Computed values

[HSE06 + SOC] In0.25Al0.75As/In0.75Al0.25P on InP(110): conduction band offset Ec(second layer) − Ec(first layer) = -0.250 eV, valence band offset Ev(first layer) − Ev(second layer) = 0.205 eV, computed band gap of the first layer = 1.713 eV, computed band gap of the second layer = 1.668 eV
[a dielectric-dependent hybrid + SOC] β-(AlxGa1−x)2O3 (x = 0.625)/β-(AlxGa1−x)2O3 (x = 0.75) heterostructure, pseudomorphic on β-Al1.25Ga0.75O3(−201): conduction band offset Ec(second layer) − Ec(first layer) = 0.182 eV, computed band gap of the first layer = 6.704 eV, computed band gap of the second layer = 6.984 eV
[HSE06 + SOC] Al0.1875Ga0.8125P/Al0.4375Ga0.5625P on GaAs0.1875P0.8125(001): conduction band offset Ec(second layer) − Ec(first layer) = -0.148 eV, valence band offset Ev(first layer) − Ev(second layer) = 0.154 eV, computed band gap of the first layer = 2.172 eV, computed band gap of the second layer = 2.179 eV
[HSE06 + SOC] In0.125Al0.8125Ga0.0625As/AlAs1−xSbx (x = 0.1875) heterostructure, pseudomorphic on InP(001): conduction band offset Ec(second layer) − Ec(first layer) = -0.072 eV, valence band offset Ev(first layer) − Ev(second layer) = -0.113 eV, computed band gap of the first layer = 1.677 eV, computed band gap of the second layer = 1.491 eV